formula & space group & system & functional & remark & result \\
\hline
reaction Mo((CH3)3CN)2(N(CH3)2)2* → Mo((CH3)3CN)2(N(CH3)2)* + N(CH3)2* on Si-terminated tetragonal MoSi2(112) precovered with 2.4 N(CH3)2 per nm² & - & simulation cell of 1.65 nm² in the surface plane & r²SCAN+rVV10//rev-vdW-DF2 & the same calculation in rev-vdW-DF2 missed its lab check on clean surfaces' barriers; the surface itself rearranges; the layer rearranges into a higher form than its reference, and a lower one may exist; the clean surface was searched harder than the layer; it binds differently on the clean surface & ΔE$_{TS}$ relative to the clean surface (gas-phase reference for both) 1.41 eV \\
wurtzite aluminum nitride & - & pair made of a Ga-for-Al substitution and a C-for-N substitution, ground-state structure at each charge state q & HSE06 hybrid DFT & not checked against measurements & (+1/0) charge transition level above the VBM at -1.5% hydrostatic volume change 0.680 eV; (+1/0) charge transition level above the VBM at +1.5% hydrostatic volume change 0.707 eV; ε(+1/0) − E$_{VBM}$ at +2% biaxial (001) strain 0.502 eV; thermodynamic transition level (+1/0) relative to the valence band maximum, uniaxial stress along [100] giving -1% strain, energetically preferred orientation 0.768 eV; thermodynamic transition level (+1/0) relative to the valence band maximum, uniaxial stress along [100] giving +1% strain, energetically preferred orientation 0.685 eV \\
interstitial H in amorphous In-Mg oxide (In:Mg = 5:1) & - & - & HISS & a learned potential made the glass; the activation energy is too high, to judge by measurements on In-Ga-Zn oxides & spread (σ) between samples of the long-range migration energy barrier from the most stable site, charge +1 0.17 eV \\
α-cristobalite SiO$_2$(101) surface with 4.9 single silanol groups/nm² & - & reaction O-AlMeCl* + NH2 → O-AlCl(CH2)* + NH3 (hydrogen abstraction by a radical; following O-H* + AlMe2Cl → O-AlMeCl* + CH4; the grafted Al is bonded to one O and one OH of the surface), periodic cell with a 1.63 nm² cross section & r²SCAN+rVV10 & - & vibrational zero-point contribution to the energy barrier from the adsorbed state -0.03 eV; zero-point energy correction to the transition-state energy relative to the separated reactants -0.02 eV; ZPE correction to the reaction energy from separated reactants to separated products 0.06 eV \\
amorphous-phase Ta$_2$O$_5$ & - & reaction Ta-O + CH3OH → Ta-OCH3 + H-O of one molecule with one Ta-O bond, for cleavage of one 1.9 Å bond selected for a low transition-state energy, where the attacked Ta has 6 O neighbors and the departing O has 2 Ta neighbors, with an Ta–O–Ta angle of 130° & transition-state theory on r²SCAN+rVV10 & not checked against measurements; a learned potential made the glass; other bonds change too; may be several orders of magnitude too high; the search is unsure in glasses with a metal; the attacked bond doesn't fully break; no tunnelling or back reaction & intrinsic rate constant at 25 °C with the molecule in place at the bond (log10 of the value in s⁻¹) 8.3; reaction rate per bond at 25 °C in equilibrium with a gas reservoir at 1 bar (log10 of the value in s⁻¹) 2.3 \\
molybdenum (Mo) & Im-3m & (100) cleavage with Pt replacing Mo atoms at the fracture plane, Pt areal density 2.52 nm⁻², i.e. 1 per 4 in-plane primitive cells, uncharged cell, interlayer spacing 1.58 Å at the cut & r²SCAN+rVV10 on r²SCAN geometries & not checked against measurements; r2SCAN probably overstates the clean faces' magnetism & W$_{sep}$(with Pt) − W$_{sep}$(pure) per Pt atom for rigid cleavage -2.21 eV; maximum traction under rigid separation (estimated at the r2SCAN peak-traction opening) 39.5 GPa; peak traction change Δσ$_{max}$/σ$_{max}$,0 relative to the pure crystal (estimated at the r²SCAN peak opening) -11.4 % \\
monoclinic HfO2 & P21/c & Ca on Hf's site next to W on Hf's site, in its lowest form at each charge & HSE06 hybrid DFT & the supercell may bias an open shell's anisotropy; not checked against measurements & minimum principal component of the elastic dipole tensor, charge state -1, Fermi level at the valence band maximum (positive for expansion) 2.1 eV; middle eigenvalue of the elastic dipole tensor, charge state -1, E$_F$ at the valence band maximum (positive for lattice expansion) 2.6 eV; largest elastic dipole eigenvalue at charge -1, Fermi energy at the valence-band maximum (positive if the lattice expands) 7.6 eV \\
4H-silicon carbide & - & pair made of a missing C atom and a S-for-C substitution, C_h–C_k site pair, M(q = +3) = 1 μ_B, M(q = +2) = 0 μ_B & HSE06 hybrid DFT & the pair isn't bound at some charges; such values missed their lab check & photoluminescence linewidth at 0 K for recombination of a conduction-band electron with the defect in charge state +3 0.41 eV \\
antipolar o-HfO$_2$ (Pbca) with Ce substituted at 12.5% of the cation sites & - & ε$_{xx}$ = ε$_{yy}$ = +2% referred to the polar phase's (111) plane, this phase's own lowest-energy orientation, one SQS realization, Hf$_{28}$Ce$_4$O$_{64}$ & r²SCAN+rVV10 & not checked against measurements & min(a$_{pc}$, b$_{pc}$, c$_{pc}$) 5.109 Å; median of the three pseudocubic lattice parameters 5.143 Å; longest pseudocubic lattice constant 5.303 Å \\
the second intermediate in the aqueous cleavage of the Si-O bond of Si(OSiH3)(OH)2-OH (a cluster model of SiO2) by H3PO4 with H3O⁺ & - & 3 further explicit waters, etchant at 1 mol/L, its parts already together, associative path; at this point: adduct & ωB97M-V/SMD//B3LYP-D4 & - & Si(central)–O(leaving) Wiberg index 0.41; IAO net charge q(Si) of the central atom 1.89 e; intrinsic atomic orbital (IAO) charge of the departing oxygen -0.70 e \\
wurtzite-type Zn$_{0.67}$Mg$_{0.33}$O containing In at 4.17% of cation sites and charge-balancing cation vacancies at 2.08% of cation sites & - & relaxed lattice parameters and positions (zero stress), one Zn$_{29}$Mg$_{16}$In$_2$O$_{48}$ SQS, no configurational averaging & HSE06 hybrid DFT & not checked against measurements & c-axis longitudinal acoustic velocity with piezoelectric stiffening 6.13 km s⁻¹ \\
non-crystalline SiOₓ of composition x = 1.5 (Si$_{44}$O$_{66}$ cell) & - & reaction Si-O + NH3 → Si-NH2 + H-O of one molecule with one Si-O bond, mean value for 3 representative bonds & r²SCAN+rVV10 & barely checked against measurements; the glass is a bond-switching model; probably about 0.2 eV too low, to judge by coupled cluster on molecules & E$_{TS}$ (vs. free gas + empty glass) 1.84 eV \\
α-Ga2O3 & R-3c & interstitial Mn, with the pure elements as reservoirs & rev-vdW-DF2 with HSE06 band edges & a lower state may be missing; an unsure finite-size correction; not checked against measurements & defect formation energy at mid-gap 0.12 eV; ground-state defect charge for E$_F$ − E$_V$ = E$_g$/2 3 e \\
diamond-cubic germanium & - & As-vacancy complex, at the measured lattice, charge -2, spin 1/2, about Cs symmetry, nucleus: Ge with 4 Ge at 2.45 to 2.49 Å, 4.32 Å from the atom with the most spin, mean of 2 alike & HSE06 hybrid DFT & probably depends on the cell's size; sensitive to the k-mesh; the isotropic part lacks core polarization & ⁷³Ge hyperfine principal value A$_1$ (ordered by increasing magnitude) -7.07 MHz; ⁷³Ge hyperfine principal value A$_2$ (ordered by magnitude) -7.37 MHz; ⁷³Ge principal hyperfine coupling constant (largest in magnitude) -13.7 MHz \\
single Zr atom on freestanding h-BN monolayer with a 21.8° tilt grain boundary of pentagon-heptagon (5-7) pairs containing N-N bonds & - & at the site where it settles coming from above & r²SCAN+rVV10 & this method missed its lab check & z coordinate relative to the sheet's mid-plane 2.17 Å \\
initially bare InP(110), after adsorbing 2.7 Br per nm² & - & removal of one surface atom as InBr3(g), 1.47 nm² cell & HSE06//r²SCAN+rVV10 & not checked against measurements; a rebuilt layer, which a real surface needn't reach; an upper bound & E$_{removal}$ (easiest site found, any ligands from the surface) 4.35 eV \\
Langmuir–Hinshelwood step Al(CH$_3$CH(CH$_2$)CH$_3$)2* + NiCl$_2$* → Al(CH$_3$CH(CH$_2$)CH$_3$)2Cl* + NiCl* on the Al-terminated Ni$_2$Al$_3$(10-11) slab & - & - & rev-vdW-DF2 & this method puts whole depositions too far uphill & ΔE of reaction with adsorbates at infinite separation -0.07 eV \\
θ-Al2O3 & C2/m & interstitial Cl, in the lowest form on its migration path & r2SCAN meta-GGA & a rival form or path lies close; not checked against measurements & relaxation volume of the defect with charge +1, electron chemical potential at the VBM 17.1 Å^3; relaxation volume of the defect with charge +1, electron chemical potential at the CBM 24.3 Å^3 \\
CdTe (F-43m) with Al on 1.56% of the Cd sites (2.3×10²⁰ cm⁻³) & - & periodic array of neutral dopants, at the undoped r2SCAN+rVV10 lattice & r2SCAN meta-GGA & not checked against measurements & shift of the Fermi level relative to the conduction band edge due to spin-orbit coupling (rigid-band undoped host, same electron count) 0.012 eV \\
the aqueous oxidation of the Si-Si bond of SiF3-SiF3 (a cluster model of silicon) by peracetic acid & - & 3 further explicit waters, etchant at 1 mol/L, multistep oxidation & ωB97M-V/SMD//B3LYP-D4 & this method missed its lab check & ΔE‡_elec(gas) contribution to ΔG‡ (25 °C) 10.0 kJ mol⁻¹; continuum solvation contribution to ΔG‡ at 25 °C 13.4 kJ mol⁻¹; ZPE contribution to ΔG‡ at 25 °C -4.4 kJ mol⁻¹; finite-temperature enthalpy correction to the Gibbs free energy barrier (without ZPVE) at 25 °C 1.5 kJ mol⁻¹; entropy term (-TΔS) of the free energy barrier at 25 °C -2.9 kJ mol⁻¹ \\
reaction Hacac* → acac* + H* on Al/Cu-terminated θ-CuAl2(101) & - & Hacac: acetylacetone (enol), acac: acetylacetonate & harmonic transition-state theory on optB88-vdW//rev-vdW-DF2 & the same calculation in rev-vdW-DF2 missed its lab check on barriers & decadic logarithm of the forward rate coefficient in s⁻¹ at 200 °C 10.5; decadic logarithm of the forward rate coefficient in s⁻¹ at 300 °C 11.1; decadic logarithm of the forward rate coefficient in s⁻¹ at 400 °C 11.6; log10 of the site-normalized backward rate constant in s⁻¹ at unit coverages, 300 °C 1.0; log10 of the reaction probability per gas-surface collision at 300 °C 0.0 \\
In-Ga-Zn oxide (amorphous, 1:2:1 metal atomic ratio) & - & O atom (bonded to 1 In, 1 Ga and 1 Zn; 4.00 Å from the defect) at interstitial H (charge +1; as a hydroxyl; nearest metals Zn at 2.2 Å, Zn at 2.6 Å, Ga at 2.7 Å, Ga at 2.8 Å and In at 2.9 Å) & HSE06 on r²SCAN geometries & such values missed their lab check; a learned potential made the glass & C_Q (e²qQ/h) of ¹⁷O 3.32 MHz \\
the reaction Si2H6* → SiH3SiH2* + H* on Rh(111) precovered with 2.5 Me-amd per nm² & - & 1.57 nm² cell, Me-amd: N,N'-dimethylacetamidinate & harmonic transition-state theory on RPBE//rev-vdW-DF2 & it may split as it lands; the saddle has no imaginary mode on a rigid slab; the saddle is mainly another motion than the bond's breaking; further bonds break past the saddle; the reactant is unbound in this method, so this means little & decadic logarithm of the forward rate coefficient in s⁻¹ at 200 °C 3.2; decadic logarithm of the forward rate coefficient in s⁻¹ at 300 °C 4.6; decadic logarithm of the forward rate coefficient in s⁻¹ at 400 °C 5.6 \\
CuAu-ordered Ga$_{0.5}$Al$_{0.5}$As & - & Ni-for-Al substitution, ordered compound, μ$_i$ set to the pure elements & r²SCAN with HSE06 band edges & not checked against measurements & defect formation energy at mid-gap 1.94 eV; ground-state defect charge for E$_F$ − E$_V$ = E$_g$/2 -1 e \\